Simulation summary

According to PBEsol on r²SCAN+rVV10 geometries, FE Hf0.5Zr0.5O2(001) (Pca2_1) between Si-terminated CoSi2(001) plates with no voltage across them (8 cation planes thick, ordered alloy, fluorite-type CoSi2 strained to fit the film, abrupt single-domain model, polarization counted from cubic fluorite, with 1 O added for each outermost cation at its top interface, polarized away from the top interface) (remark: not checked against measurements; the electrode is strained by up to 5.1%; includes any change in the interface's reconstruction) has an energy change from the stoichiometric interface (relative to O2 at 0 K, uncorrected) of -4.16 eV per O added. At the PBEsol on r²SCAN+rVV10 geometries level, an MFM capacitor at V = 0 (film: Pca21 ZrO2 (001), both electrodes: TiN (111) with Ti termination) (8 cation planes thick, rock-salt TiN strained to fit the film, abrupt single-domain model, polarization counted from cubic fluorite, with 1 O added for each outermost cation at its top interface, polarized toward the top interface) (remark: not checked against measurements; includes any change in the interface's reconstruction) shows an energy change from the stoichiometric interface (relative to O2 at 0 K, uncorrected) of -5.13 eV per O added. At the spin-polarized r²SCAN+rVV10 on geometries relaxed without spin level, an MFM capacitor at V = 0 (film: Pca21 HfO2 (001), both electrodes: TiN (111) with Ti termination) (8 cation planes thick, rock-salt TiN strained to fit the film, abrupt single-domain model, polarization counted from cubic fluorite, with 1/2 O added for each outermost cation at its top interface, polarized away from the top interface) (remark: not checked against measurements; includes any change in the interface's reconstruction) shows an energy change from the stoichiometric interface (relative to O2 at 0 K, uncorrected) of -5.80 eV per O added. According to r²SCAN+rVV10, a shorted capacitor of polar (Pca21) Hf0.5Zr0.5O2 (001) between O-ended IrO2(100) electrodes (8 cation planes thick, ordered alloy, rutile IrO2 strained to fit the film, abrupt single-domain model, polarization counted from cubic fluorite, with 1/2 O added for each outermost cation at its top interface, polarized toward the top interface, reached by spontaneous reversal from the opposite polarity) (remark: not checked against measurements; the reference film became distorted at an interface; includes any change in the interface's reconstruction) has an energy change from the stoichiometric interface (relative to O2 at 0 K, uncorrected, with the stoichiometric capacitor polarized the opposite way) of -0.27 eV per O added.